DFT results

When a Ga atom (in C2H6Ga; bonded to 2 C, and to 2 N of the surface) of the adsorbed product of the step N-H* + GaMe3 → N-GaMe2* + CH4 on TiN(111), with a full layer of NH in the places of the next N (coverage 1.08 per nm²) is calculated with r2SCAN ΔSCF on r2SCAN+rVV10 geometries (remark: not checked against measurements; an idealized termination; the product may have lower forms), the initial-state part of the Ga 2p3/2 shift (relative to Ga bonded to 3 C in gaseous GaMe3, after adding the adsorbate-free surface's work function) is -1.37 eV.

When the (Zr_Si + Li_i) complex in α-quartz silica [P3221] (charge 0, spin 1/2, about C2 symmetry, nucleus: O with 2 Si at 1.60 to 1.62 Å, 3.86 Å from the atom with the most spin, mean of 2 alike) is calculated with DD-PBE0 on HSE06 geometries, the isotropic ¹⁷O hyperfine constant A_iso is -1.24 MHz, the ¹⁷O anisotropic hfi parameter (A∥ − a)/2 is -0.20 MHz, the electric quadrupole interaction constant eQV_zz/h of O-17 is -5.14 MHz and the spin-up minus spin-down electron count in the atom's Voronoi cell is 0.001 electrons.

We ran hybrid DFT (HSE06) on La on Zr's site in HfZrO4 [Pc] (net spin 1 μB at charge 0 and 0 μB at charge -1) (remark: the same atoms are lower as another defect) and found that its charge-state transition level (-/0) referenced to the VBM is 0.75 eV and its charge-state transition level (-/0) under the CBM is 4.87 eV.

We ran r2SCAN+rVV10 on single Si atom on free-standing 1L h-BN with a single B vacancy rimmed by 3 substitutional O atoms (landing-site geometry) (remark: bonds of the sheet break open) and found that its net spin moment is 0.00 μB.

When the (Nb_Hf + Zr_Hf) complex in monoclinic hafnium oxide [P21/c] (charge -1, spin 1, about C1 symmetry, nucleus: Nb with 7 O at 2.11 to 2.28 Å, part of the defect and with the most spin) is calculated with DD-PBE0 on HSE06 geometries (remark: not checked against measurements), the ⁹³Nb quadrupolar coupling constant (CQ) is 45.0 MHz.

When the (Ca_Ga + Ga_i) complex in gallium nitride (defect charge of 0) is calculated with DFT (r2SCAN), the N Bader charge (one atom, 0.2 Å from the defect center) is -1.67 e, the Ga Bader charge (one atom, 1.9 Å from the defect center) is 1.56 e, the q_Bader(Ga) for one atom 2.1 Å from the defect center (lower of 2 distinct values at this distance) is 0.83 e, the mean Bader charge on the 2 Ga atoms in the higher-valued of 2 groups at 2.1 Å from the defect centre is 1.59 e, the N Bader charge (one atom, 3.0 Å from the defect center) is -1.65 e and the N Bader charge (one atom, 3.1 Å from the defect center) is -1.64 e.

When HCOOH on clean In0.5Ga0.5As(110) (not dissociated, surface concentration 0.69E14 cm-2) is calculated with ωB97M-V//r2SCAN+rVV10 (remark: the same calculation in r2SCAN+rVV10 missed its lab check; the alloy is an ordered stand-in), the adsorption energy (negative if bound) is -0.89 eV.

We ran RPBE on r2SCAN geometries on hafnium diffusion via vacancies in tantalum carbide [Fm-3m] (substitutional on the Ta site, paired with a Ta vacancy, chemical potentials limited by the elemental phases or spontaneous vacancy formation, competing compounds neglected) (remark: the same calculation in r2SCAN missed its lab check; diffusion in real samples may be far faster) and found that its activation energy for diffusion including vacancy formation in the tantalum-rich limit is 7.85 eV and its activation energy for diffusion including vacancy formation in the carbon-rich limit is 7.43 eV.

When the reaction Ru(EtCp)(dmpd)* + H* → Ru(dmpd)* + EtCpH* on Ru(10-11) (EtCpH: 1-ethylcyclopentadiene, dmpd: 2,4-dimethylpentadienyl) is calculated with r2SCAN+rVV10//rev-vdW-DF2 (remark: the same calculation in rev-vdW-DF2 missed its lab check; the path may rise further; only an estimate, as no saddle converged), the activation energy relative to the separately adsorbed reactants is 1.49 eV.

We ran DD-r2SCAN on the (N_O + V_O) complex in β-gallium oxide [C2/m] (on O bonded to 4 Ga at 2.01 Å on average and O bonded to 3 Ga at 1.87 Å on average, magnetization 1 μB per cell at charge +2 and 0 μB per cell at charge +1, not the lowest-energy form at charge +1) (remark: the host also self-traps holes; such values missed their lab check) and found that its photon energy of vertical emission on hole capture at charge +1, if radiative is 1.96 eV and its optical ionization energy (vertical) for hole detrapping from charge +2 is 4.30 eV.

When the reaction Rh(acac)(cod)* → Rh(acac)* + cod* on Rh(211) precovered with 5.6 CH3 per nm² (1.78 nm² cell, acac: acetylacetonate, cod: 1,5-cyclooctadiene) is calculated with rev-vdW-DF2 (remark: the layer rearranges into a higher form than its reference, and a lower one may exist; a lower path may have been missed; DFT didn't follow the whole path), the TS Rh···C distance (bond cleavage) is 2.37 Å, the magnitude of the TS imaginary frequency with the slab atoms held fixed is 89 cm^-1, the q_ads(TS), net Bader charge is -0.08 e and the change in forward activation energy on including zero-point energy is 0.04 eV.

When [Pd(C2H4NO2)(OH)(H2O)] dissolved in water (square planar, singlet, ligand bound by 1 amine N and 1 carboxyl O; ligand, in any protonation state: glycinate) is calculated with ωB97M-V/SMD//B3LYP-D4 with no outer waters, the HOMO level is -9.287 eV, the LUMO energy (may be a diffuse state) is 0.450 eV, the continuum solvation free energy ΔG_solv is -150.6 kJ/mol and the μ is 7.34 D.

When a Zn atom (bonded to 4 O; 3.39 Å from the defect) at an O vacancy with one H 2.7 Å away (charge -1; as H on metal; the missing O was bonded to 1 In, 1 Ga and 1 Zn; the metals nearest to the vacant site are Zn at 1.8 Å, In at 1.8 Å, In at 2.8 Å, In at 2.9 Å and Ga at 3.1 Å) in amorphous phase of In-Ga-Zn-O with 4:2:3 cation stoichiometry is calculated with DFT (r2SCAN) (remark: such values missed their lab check; a learned potential made the glass; metals trap two of the electrons, and in HSE06 such forms are almost never as stable as charge +1), the ⁶⁷Zn quadrupole coupling C_Q (eQV_zz/h) is 18.1 MHz and the asymmetry parameter η of the electric field gradient tensor is 0.79.

We ran rev-vdW-DF2 on RuCp2 adsorbed on Al-terminated RuAl(100) precovered with 6.2 CH3 per nm² (1.61 nm² surface supercell) and found that its longest ruthenium-carbon bond length in the adsorbate is 2.19 Å and its longest C–C bond in the adsorbed species is 1.45 Å.

We ran RPBE//rev-vdW-DF2 on Cu(hfac)(vtms) adsorbed on Al-terminated θ-CuAl2(001) precovered with 1.6 CH3CH(CH2)CH3 per nm² (1.83 nm² cell, hfac: hexafluoroacetylacetonate, vtms: vinyltrimethylsilane, SiC5H12) (remark: the same calculation in rev-vdW-DF2 missed its lab check on clean surfaces; the layer has a lower arrangement that the search missed) and found that its adsorption energy E_ads (negative = bound) is -1.03 eV.

When an SnS-type monolayer of PbSnSe2 (Sn and Se above, Pb and Se below) (in a form with no polar shift, on the polar form's lattice) is calculated with DFT (PBEsol) (remark: not checked against measurements), the E_tot w.r.t. the polar form is 0.19 meV per 4-atom cell.

When CH2NC adsorbed on Ni-terminated δ-Ni2Si(100) (axes b < a < c) precovered with 15.3 Si per nm² (1.05 nm² cell) is calculated with rev-vdW-DF2, the net Bader charge of the adsorbate is -1.82 e, the ΔΦ_ads is 0.04 eV and the highest harmonic wavenumber of the adsorbate is 2998 cm^-1.

When Al on Si's site next to Te on Si's site in diamond cubic Si [Fd-3m] (net spin 0 μB at charge +1 and 1 μB at charge 0) is calculated with DD-r2SCAN + one-dimensional multiphonon theory with HSE06 coupling (remark: depends on the cell's size; from an extrapolated curve; other routes probably dominate; such values missed their lab check badly, and real capture can be far faster), the σn (direct multiphonon, 300 K, q = +1) is 4e-14 cm².

We ran HSE06-D3//r2SCAN+rVV10 on Ti(NMe2)4 adsorbed on bare rutile TiO2(110) (coverage 0.87 per nm², intact) (remark: not checked against measurements; partly dissociated, with a bond stretched by over 18%; depends on the slab's thickness; at best metastable, as a reacted form is lower in r2SCAN+rVV10) and found that its adsorption energy (negative if bound) is -1.62 eV.

We ran RPBE on r2SCAN geometries on an Y atom inserted into amorphous W4N (relaxed from the largest voids, site-averaged) (remark: the same calculation in r2SCAN missed its lab check; a learned potential made the glass; single hops understate the barrier to diffusion) and found that its migration barrier of the lowest-energy single hop, relative to its starting site is 2.36 eV and its solution energy at the transition state of the lowest-barrier hop (bulk Y reference) is 2.77 eV.

When SiH2Cl2(ads) on (Ni,Si)-terminated NiSi(111) with preadsorbed Ni (7.8 nm⁻²) (1.16 nm² surface supercell) is calculated with RPBE//rev-vdW-DF2 (remark: the same calculation in rev-vdW-DF2 missed its lab check on clean surfaces; a pose with a barely broken bond is lower; an adsorbed state may be short-lived; it may split as it lands; it binds differently on the clean surface), the shift in adsorption energy vs. the clean surface (positive if weaker) is -1.12 eV.

We ran PBEsol on HSE06 geometries on Al on Si's site in ZrSiO4 [I41/amd] (charge +1, spin 1, about C2 symmetry, nucleus: O with 1 Al at 1.79 Å and 2 Zr at 2.23 to 2.38 Å, with the most spin, mean of 2 alike) (remark: a lower, rearranged state exists; not a gapped ground state in this method) and found that its isotropic ¹⁷O hyperfine constant A_iso is -8.94 MHz, its ¹⁷O anisotropic hfi parameter (A∥ − a)/2 is -32.2 MHz, its electric quadrupole interaction constant eQV_zz/h of O-17 is -6.01 MHz and its spin-up minus spin-down electron count in the atom's Voronoi cell is 0.500 electrons.

We ran HISS on (V_N + O) near the interface of GaN(0001) with overlying Al2O3 (N-face GaN(000-1)/Al2O3, interface no. 2, 0.9 Å on the GaN side) (remark: one site in one model; one charge is only metastable; the same calculation in HSE06 missed its lab check) and found that its (+1/-1) charge transition level above the VBM of GaN is 4.51 eV.

When a Ga atom (with a share of the trapped electrons; neighbours O at 1.84, 1.88 and 1.88 Å; nearest metal In at 2.51 Å; 3.6 Å from the defect) at interstitial H (charge -1; as a hydroxyl; nearest metals Zn at 2.3 Å, Zn at 2.4 Å, In at 2.6 Å, Ga at 2.6 Å and Ga at 2.7 Å) in amorphous phase of In-Ga-Zn-O with 2:3:1 cation stoichiometry is calculated with HSE06 on r2SCAN geometries (remark: such values missed their lab check; a learned potential made the glass; metals trap two of the electrons, and in HSE06 such forms are almost never as stable as charge +1; includes a lasting rearrangement of the glass), the nuclear quadrupole coupling constant C_Q of ⁷¹Ga is -10.5 MHz and the asymmetry parameter η of the electric field gradient tensor is 0.25.

When antipolar orthorhombic (Pbca) HfO2 with Y on 6.25% of the cation sites and compensating vacancies on 1.56% of the O sites (clamped to the polar phase's (111) plane at 0% biaxial strain, in its own lowest orientation, one quasi-random Hf30Y2O63 cell) is calculated with r2SCAN+rVV10, the ECN of Y is 6.9, the average bond length lav of Y is 2.284 Å, the ECN of Hf is 6.7, the average bond length lav of Hf is 2.128 Å, the ECN of O is 3.4 and the average bond length lav of O is 2.133 Å.

We ran harmonic transition-state theory on optB88-vdW//rev-vdW-DF2 on the reaction AlH2(Me-amd)* → AlH2* + Me-amd* on Al/Cu-terminated η2-CuAl(001) (axes b < c < a) (Me-amd: N,N'-dimethylacetamidinate) (remark: the same calculation in rev-vdW-DF2 missed its lab check on barriers) and found that its log10 of the forward rate constant in s⁻¹ at 200 °C is 9.4, its log10 of the forward rate constant in s⁻¹ at 300 °C is 10.3, its log10 of the forward rate constant in s⁻¹ at 400 °C is 10.9, its log10 of the site-normalized backward rate constant in s⁻¹ at unit coverages, 300 °C is 8.5 and its log10 of the reactive sticking probability at 300 °C is 0.0.

We ran DFT (LDA) on wurtzite AlN co-doped with Ca (16.7% of cation sites) and Hf (16.7% of cation sites) ((0001) thin film, -2% epitaxial strain, one Al32Ca8Hf8N48 SQS supercell, lowest unconstrained path found for ferroelectric switching of 48 f.u.) (remark: not checked against measurements) and found that its polarization switching barrier is 40.2 meV per formula unit.

We ran DFT (PBEsol) on Er-substituted anatase TiO2 with 2 Er on the Ti sublattice and 1 vacancy on the O sublattice per 8 f.u. (most stable configuration found, fully relaxed cell, P1 symmetry, ideal anatase axes with a ≤ b) (remark: not checked against measurements; the anatase cell is probably only metastable) and found that its maximum absolute deviation of the lattice angles α, β, γ from 90° is 15.8 deg.

We ran hybrid DFT (HSE06) on the (Si_Zr + Ti_Zr) complex in m-zirconia (charge -1, spin 1/2, about C1 symmetry, nucleus: Ti with 7 O at 2.01 to 2.37 Å and 1 Si at 2.84 Å, part of the defect and with the most spin) (remark: transition-metal guests' couplings missed their lab check; much of the isotropic part may be the PAW potential's error; the orbital term is left out, and may be large) and found that its ⁴⁷Ti principal hyperfine coupling constant (smallest in magnitude) is 16.8 MHz, its ⁴⁷Ti hyperfine matrix eigenvalue with the second-largest absolute value is 40.2 MHz, its ⁴⁷Ti principal hyperfine coupling constant (largest in magnitude) is 78.7 MHz and its core spin-polarisation contribution to the ⁴⁷Ti Fermi contact term is 61.2 MHz.

We ran DFT (r2SCAN) on tin [I41/amd] (white-tin-type structure, (010)[100] shear, other stresses relaxed) and found that its initial shear modulus is 30 GPa.

We ran harmonic transition-state theory on RPBE//rev-vdW-DF2 on the reaction TiCpCl3* → TiCpCl2* + Cl* on Al-terminated Al3Ti(110) precovered with 7.1 CH3 per nm² (1.4 nm² surface supercell) (remark: an adsorbed state may be short-lived; the layer has a lower arrangement that the search missed; the saddle has no imaginary mode on a rigid slab; the program warned about an electronic state; the search may have missed a lower arrangement of the layer; the layer is metastable; may be too fast, as any rise to the separated fragments isn't counted; the reactant is unbound in this method, so this means little) and found that its log10 of the forward rate constant in s⁻¹ at 200 °C is -4.0, its log10 of the forward rate constant in s⁻¹ at 300 °C is -1.1 and its log10 of the forward rate constant in s⁻¹ at 400 °C is 1.0.

When the reaction Si(SiH3)4(g) → Si(SiH3)3* + SiH3* (dissociative adsorption) at two bonded surface atoms (bare Ge and bare Ge) on H/Ge(110) surface, H-covered everywhere but the reaction site (surface cell area 1.36 nm²) is calculated with RPBE//r2SCAN+rVV10 (remark: r2SCAN+rVV10 missed its lab check on barriers), the surface reaction barrier from the adsorbed reactant, E_act is 1.28 eV, the transition-state energy relative to the separated reactants is 1.71 eV, the activation energy of the reverse reaction is 1.70 eV and the overall energy barrier (largest rise from any state to a later one) is 1.71 eV.